First-principles data

A neutral vacancy on the bismuth sublattice in NaBiSSe (R3m) (28-atom cell, from the pure elements) was studied in DFT-PBEsol, where its energy of formation equals 4.27 eV.